First-principles data

Task: estimate the LAK on r²SCAN geometries result for an In atom (bonded to 5 O; 3.53 Å from the defect) at an O vacancy holding one H (charge +1; as H on metal; the missing O was bonded to 1 In and 3 Zn; nearest metals Zn at 1.7 Å, In at 2.2 Å, Zn at 2.4 Å, Zn at 2.5 Å and In at 3.3 Å) in amorphous oxide of In and Zn in the atomic ratio 1:1 (remark: such values missed their lab check, which had only other elements; a learned potential made the glass).
Answer: indium-115 quadrupolar coupling C_Q 292 MHz

Q: What does LAK on r²SCAN geometries give for an In atom (with a share of the trapped electrons; neighbours O at 2.04, 2.06, 2.08 and 2.13 Å; nearest metal In at 3.02 Å; 2.73 Å from the defect) at an O vacancy (charge 0; the missing O was bonded to 3 In and 1 Zn; nearest metals In at 1.8 Å, Zn at 2.4 Å, In at 2.6 Å, In at 2.7 Å and In at 3.0 Å) in amorphous oxide of In and Zn in the atomic ratio 5:1 (remark: such values missed their lab check, which had only other elements; a learned potential made the glass; it may ionize in a larger cell; the sign means little, as η is near 1)?
A: The indium-115 quadrupolar coupling C_Q is 336 MHz and the asymmetry parameter of the nuclear quadrupole interaction is 0.89.